DFT results

LDA run on rock-salt ZrN in Fm-3m, (110) surface, 11.4 Å film finished: density of states within about 0.2 eV of the Fermi energy = 0.397 states/eV per atom
PBE run on AuBe in P213 finished: density of states within about 0.2 eV of the Fermi energy = 0.261 states/eV per atom
WC run on B2 nickel monoaluminide(110) slab, 16.4 Å film finished: density of states within about 0.2 eV of the Fermi energy = 0.495 states/eV per atom
PBE run on HfZrVN3(11-20) slab in P3m1, 4.7 Å film (remark: doubtful) finished: density of states within about 0.2 eV of the Fermi energy = 0.611 states/eV per atom